According to HISS, a neutral phosphorus antisite on the silver site in a sheet of Ag2 Cd1 P2 S6 (33-atom supercell) has a theoretical max. energy gap near E_F of 2.478 eV and a theoretical occupied-unoccupied gap of 2.478 eV.
According to r²SCAN, the (100) surface of CaRu2GeAs in I4mm (8.4 Å film) has a surface energy γ of 1.73 J/m^2.